Calculated properties

We ran HSE on a complex of a N self-interstitial and an Al dopant on a Ga site in wurtzite GaN (charge +1, spin 1, about Cs symmetry, nucleus: Ga with 4 N at 1.90 to 1.96 Å, 1.96 Å from the atom with the most spin, mean of 2 alike) (remark: the isotropic part lacks core polarization) and found that its A_iso(⁶⁹Ga) is 40.2 MHz and its ⁶⁹Ga anisotropic hyperfine parameter b (A∥ = a + 2b) is 10.9 MHz.